formula  case  functional  remark  harmonic wavenumber [cm-1]
α-cristobalite SiO2(101) surface with 4.9 single silanol groups per nm²  band of the O-H stretch of OH bonded to Hf and In (mixed with the O-H stretch of OH bonded to Hf; one mode per cell) at the reacting site after the step Hf-O-H* + InMe3 → Hf-O-InMe2* + CH4 (earlier: HfCl4 binds at O-H and loses Cl as HCl, then H2O replaces the grafted group's Cl with OH, releasing HCl (three times)), cell area 1.6 nm²  GGA-PBEsol  such values missed their lab check in r2SCAN+rVV10; noisy force constants; the product may have lower forms  3755